{"formula": "BaPbTi2O6", "sg": "P4mm", "case": "temperature: 300, bands: hse06, carriers: holes, doping: 19", "xc": "strained cells' levels (r²SCAN, without spin-orbit coupling)", "DP constant for holes [eV]": 0.9}
{"formula": "RbLiCd₂Bi₂", "sg": "P-3m1, No. 164", "case": "temperature: 300, doping: 20", "xc": "scattering in proportion to the density of states in PBEsol with spin-orbit coupling", "n-type Seebeck coefficient S (n = 10²⁰ cm⁻³, T = 300 K, scattering rate ∝ DOS) [μV/K]": -12, "thermoelectric power for 10²⁰ holes/cm³ at 300 K in the DOS scattering model [μV/K]": 76}